First-principles data

r²SCAN gives the (101̄7) surface plane of Hf₂Ta₂C₃ (space group R3̄m, #166) (remark: on (10−17), with the saddle 0.61 eV below the gas) a barrier to splitting gaseous H2O in r2SCAN of 0.00 eV.
r²SCAN gives the (100) surface plane of ZrPt₂Cu (space group Pmmn, #59) (remark: on (100), with the saddle 0.62 eV below the gas) a barrier to splitting gaseous H2O in r2SCAN of 0.00 eV.
r²SCAN predicts that the (010) surface of Zr5Co4Ni (space group Cmcm) (remark: on (010), with the saddle 0.76 eV below the gas) has a barrier to splitting gaseous H2O in r2SCAN of 0.00 eV.
r²SCAN predicts that the (001) surface plane of CeTa₂Ru₃ (space group P4/mmm, #123) (remark: on (001), with the saddle 0.68 eV below the gas) has a barrier to splitting gaseous H2O in r2SCAN of 0.00 eV.